Computed values

When MgHgCd2Se4 (space group I-42m) is calculated with HSE06, the calculated minimum direct energy gap is 1.61 eV.